Simulation summary

An H atom (neighbours Zn at 1.75 Å (which has 3 O), In at 1.85 Å (3 O); nearest O at 2.27 and 2.63 Å) at an O vacancy with one H 2.2 Å away (charge 0; as H on metal; the missing O was bonded to 2 In and 1 Ga; the metals nearest to the vacant site are In at 1.7 Å, Ga at 1.9 Å, In at 2.9 Å, Zn at 3.2 Å and In at 3.4 Å) in amorphous In-Ga-Zn oxide (In:Ga:Zn = 3:1:1) was studied in r2SCAN (remark: not checked against measurements; a learned potential made the glass; it may ionize in a larger cell; this form is never the stable one in HSE06), where its A_iso(¹H) equals 257 MHz, its smallest-magnitude principal value of the ¹H hyperfine tensor equals 253 MHz, its intermediate-magnitude principal value of the ¹H hyperfine tensor equals 255 MHz and its largest-magnitude principal value of the ¹H hyperfine tensor equals 262 MHz.
Within r2SCAN, an H atom (neighbours In at 1.81 Å (which has 4 O), In at 2.02 Å (3 O); nearest O at 2.45 and 2.69 Å) at an O vacancy with one H 2.7 Å away (charge 0; as H on metal; the missing O was bonded to 3 In; the metals nearest to the vacant site are In at 1.7 Å, Zn at 2.4 Å, In at 2.5 Å, Zn at 2.5 Å and Zn at 3.2 Å) in a-In-Zn-O (cation ratio In:Zn = 2:1) (remark: not checked against measurements; a learned potential made the glass; the structure isn't a minimum in HSE06; it may ionize in a larger cell; this form is never the stable one in HSE06) is found to have an A_iso(¹H) of 190 MHz, a smallest-magnitude principal value of the ¹H hyperfine tensor of 188 MHz, an intermediate-magnitude principal value of the ¹H hyperfine tensor of 189 MHz and a largest-magnitude principal value of the ¹H hyperfine tensor of 192 MHz.